Calculations on intermetallic Zn4NiCuGa2 in P4/mmm with PBEsol yield an E_f of -0.03 eV/atom.
Calculations on MgGa2SnO6 in R3 with rSCAN (remark: doubtful: it includes the strain energy of another functional's geometry) yield an E_f of -2.23 eV/atom.
With vdW-DF-cx, we obtain for C12H8Br2CuN4 in P-1 (remark: doubtful: it includes the strain energy of another functional's geometry) an E_f of 0.07 eV/atom.
Calculations on Ru4PtRh3Co6 in Pm with PBEsol yield an E_f of 0.10 eV/atom.
Calculations on ZnGeSi2N4 in I-4 with PET-OMat-S (machine-learned potential) yield an E_f of -0.48 eV/atom.
Calculations on Ba2CaSeO6 in Fm-3m with HSE06 yield an E_f of -2.24 eV/atom.
Calculations on intermetallic Mn2Au3 in I4/mmm with revTPSS (remark: doubtful: it includes the strain energy of another functional's geometry) yield an E_f of -0.07 eV/atom.
Calculations on Ga2PAs in R-3m with PBEsol yield an E_f of -0.21 eV/atom.
Calculations on SrIr3Ga2 in P6/mmm with r2SCAN yield an E_f of -0.56 eV/atom.
With MS-B86bl, we obtain for InB2N2Sb in P3m1 (remark: doubtful: it includes the strain energy of another functional's geometry) an E_f of 0.51 eV/atom.
With PET-OMAD-S (machine-learned potential), we obtain for KGa6 in Pm-3m an E_f of 0.05 eV/atom.
With SevenNet-l3i5 (machine-learned potential), we obtain for In3GaAl2As6 (indium gallium aluminum arsenide) in C222 an E_f of -0.34 eV/atom.
Calculations on Mg2Hg2S3Se in R3m with HSE06 (remark: doubtful: it includes the strain energy of another functional's geometry) yield an E_f of -0.85 eV/atom.
With PET-OMat-S (machine-learned potential), we obtain for intermetallic WCo5 in Cmmm an E_f of 0.03 eV/atom.
With MACE-MPA-0 (machine-learned potential), we obtain for AgGaSe2 in P3m1 an E_f of -0.30 eV/atom. Measurements on AgGaSe2 (I-42d) find a formation enthalpy of -239.4 kJ/mol (298 K, EMF).
With HSE06, we obtain for intermetallic NbAu4 in I4/mmm an E_f of -0.07 eV/atom.